Simulation summary

monoclinic Zr4N [P2/m], (102) slab; DFT (r2SCAN) (remark: perhaps lowered by a distortion); surface formation energy: 1.90 J/m²
CdGa2S4 [I-4]; HSE06+D3; theoretical energy band gap: 3.44 eV; vs expt.: band gap = 3.44 eV (single crystal, photoelectric measurements)
AgZn3InS5 [P1], (010) surface; DFT (r2SCAN); surface formation energy: 0.38 J/m²
tetragonal BaZrN2 [P4/nmm]; DFT (r2SCAN); density ρ: 5.79 g/cm^3; energy relative to competing phases: -139 meV atom⁻¹
cubic Tb2RhIr [Fm-3m], (211) slab; DFT (r2SCAN); surface formation energy: 1.57 J/m²
monoclinic Cu2ZnSiTe3S [Cm], (221) slab; r2SCAN+rVV10; surface formation energy: 0.53 J/m²
tetragonal CaLaN4 [I41/amd]; DFT (r2SCAN) (remark: the magnetic order is undecided); total magnetic moment per atom: 0.00 μ_B/atom
trigonal Mg2Ga2Te5 [P-3m1]; r2SCANh; total magnetic moment per atom: 0.00 μ_B/atom
YScO2(O2) [Cm]; DFT (r2SCAN); static ε_r: 12.9
hexagonal Ca2LaCu6 [P6/mmm]; DFT (r2SCAN); electron mean free path–resistivity product λρ_0: 13.4 10⁻¹⁶ Ω m²; ρλ along the best axis: 12.4 10⁻¹⁶ Ω m²; ρ_0λ along the worst transport axis: 16.1 10⁻¹⁶ Ω m²; current spin polarization (I_maj − I_min)/(I_maj + I_min): 0.00 %
monoclinic MnNiSi2 [P21/m]; DFT (r2SCAN); elastic shear modulus: 83 GPa; Young modulus: 209 GPa
tetragonal Sc4TaRu5 [P4/mmm]; DFT (r2SCAN); elastic shear modulus: 77 GPa; Young modulus: 202 GPa
cubic cadmium thioindate [Fd-3m]; derived from AMSET without the carriers' screening of phonons (r2SCAN's bands fitted to HSE06's, with spin-orbit coupling), and from the phonons' Boltzmann equation (r2SCAN+rVV10); peak n-type ZT at 900 K with the lattice thermal conductivity scaled from 300 K: 0.197
Cr4GaAlC2 [P-6m2]; DFT (r2SCAN); density ρ: 6.04 g/cm^3; energy relative to competing phases: -2 meV atom⁻¹; atomization energy per atom: 4.56 eV per atom; total DOS at the Fermi energy: 0.46 per eV per atom
orthorhombic LiNiTiO4 [Imma]; r2SCAN+U; highest magnetic moment on any atom: 0.99 μ_B; spontaneous magnetization: 0.16 T; ferromagnetic stabilization energy relative to the lowest competing magnetic order: 5 meV per magnetic atom
Ca2ZnAsN [P21/m]; hybrid DFT (HSE06); E_form: -0.92 eV per atom